Calculated properties

In4NPAs2 (space group Pm), Pm order with 62% unlike pairs
functional: GGA-PBE
lattice constant a: 6.751 Å
lattice constant b: 4.114 Å
lattice constant c: 7.173 Å
density: 5.452 g/cm³
mean distance to the nearest neighbour: 2.416 Å